DFT results

The ligand transfer F* + BCl3 → Cl* + BFCl2, which hands Cl to the added Hf atom (originally bonded to 6 F) on (100) HfF4 with one additional HfF4 unit (surface unit cell of 1.52 nm²) was studied in HSE06-D3(BJ)//r2SCAN+rVV10 (remark: not checked against measurements), where its energy of the most strongly bound state found (relative to the separated reactants) equals -1.12 eV and its reaction energy (from the most strongly bound state found to the separated products) equals 0.76 eV.
Within RPBE//r2SCAN+rVV10, the ligand transfer F* + AlH(CH3)2 → H* + AlF(CH3)2, which hands H to a top Al atom (originally bonded to 5 F) on amorphous AlF3 (1.39 nm² cell) (remark: not checked against measurements; one site of one small amorphous model) is found to have an energy of the most strongly bound state found (relative to the separated reactants) of -1.52 eV and a reaction energy (from the most strongly bound state found to the separated products) of 1.28 eV.
Within RPBE//r2SCAN+rVV10, the ligand transfer F* + SiHCl(CH3)2 → Cl* + SiHF(CH3)2, which hands Cl to a top Zr atom (originally bonded to 6 F) on ZrF4 (β polymorph), (100) surface (surface unit cell of 1.54 nm²) (remark: not checked against measurements) is found to have an energy of the most strongly bound state found (relative to the separated reactants) of 0.10 eV and a reaction energy (from the most strongly bound state found to the separated products) of -0.05 eV.
The ligand transfer F* + Sn(acac)2 → acac* + SnF(acac), which hands acac to a top Mg atom (originally bonded to 5 F) on (110) facet of MgF2 (surface unit cell of 1.58 nm²) was studied in RPBE//r2SCAN+rVV10 (remark: not checked against measurements), where its energy of the most strongly bound state found (relative to the separated reactants) equals -0.63 eV and its reaction energy (from the most strongly bound state found to the separated products) equals 0.45 eV.
Within HSE06-D3(BJ)//r2SCAN+rVV10, the ligand transfer F* + AlCl(CH3)2 → Cl* + AlF(CH3)2, which hands Cl to a top Sc atom (originally bonded to 5 F) on fivefold site on the (100) surface of ScF3 (surface unit cell of 1.62 nm²) (remark: not checked against measurements) is found to have an energy of the most strongly bound state found (relative to the separated reactants) of -2.65 eV and a reaction energy (from the most strongly bound state found to the separated products) of 2.55 eV.
The ligand transfer F* + SiCl2(CH3)2 → Cl* + SiFCl(CH3)2, which hands Cl to a top Hf atom (originally bonded to 6 F) on amorphous HfOF2 (1.39 nm² cell) was studied in ωB97M-V//r2SCAN+rVV10 (remark: not checked against measurements; one site of one small amorphous model), where its energy of the most strongly bound state found (relative to the separated reactants) equals -1.44 eV and its reaction energy (from the most strongly bound state found to the separated products) equals 1.23 eV.
Within RPBE//r2SCAN+rVV10, the ligand transfer F* + Hhfac → hfac* + HF, which hands hfac to a top Ga atom (originally bonded to 3 F and 2 O) on fluorinated β-Ga2O3(010) with 11.6 F/nm² (surface unit cell of 1.37 nm²) (remark: not checked against measurements; the surface is metastable, as it has a lower form) is found to have an energy of the most strongly bound state found (relative to the separated reactants) of -0.23 eV and a reaction energy (from the most strongly bound state found to the separated products) of 0.40 eV.
The ligand transfer F* + GaCl3 → Cl* + GaFCl2, which hands Cl to a top La atom (originally bonded to 9 F) on (0001) facet of LaF3 (surface unit cell of 1.33 nm²) was studied in ωB97M-V//r2SCAN+rVV10 (remark: not checked against measurements), where its energy of the most strongly bound state found (relative to the separated reactants) equals -1.94 eV and its reaction energy (from the most strongly bound state found to the separated products) equals 2.09 eV.
Within ωB97M-V//r2SCAN+rVV10, the ligand transfer F* + Sn(acac)2 → acac* + SnF(acac), which hands acac to the added Zn atom (originally bonded to 5 F) on ZnF2(110) with one added ZnF2 unit (1.65 nm² cell) (remark: not checked against measurements) is found to have an energy of the most strongly bound state found (relative to the separated reactants) of -3.00 eV and a reaction energy (from the most strongly bound state found to the separated products) of 1.88 eV.
The ligand transfer F* + SiHCl(CH3)2 → Cl* + SiHF(CH3)2, which hands Cl to a top Ga atom (originally bonded to 5 F) on amorphous form of GaF3 (surface unit cell of 1.39 nm²) was studied in r2SCAN+rVV10 (remark: not checked against measurements; one site of one small amorphous model), where its energy of the most strongly bound state found (relative to the separated reactants) equals -1.42 eV and its reaction energy (from the most strongly bound state found to the separated products) equals 0.67 eV.
Within RPBE//r2SCAN+rVV10, the ligand transfer F* + BCl3 → Cl* + BFCl2, which hands Cl to a top In atom (originally bonded to 3 O and 3 F) on fluorinated bixbyite In2O3(111) with 3.4 F/nm² (surface unit cell of 1.78 nm²) (remark: not checked against measurements) is found to have an energy of the most strongly bound state found (relative to the separated reactants) of -1.23 eV and a reaction energy (from the most strongly bound state found to the separated products) of 0.51 eV.